Computed values

r²SCAN run on Ta₅N₆ (P6₃/mcm) finished: mean Bader charge of Ta = 1.99 e, mean Bader charge of N = -1.66 e